Formula, Symmetry, Theory, Energy relative to the P-421m structure [meV/atom]
hexagonal WO3, P6/mmm, SevenNet-0 (machine-learned potential), 6.49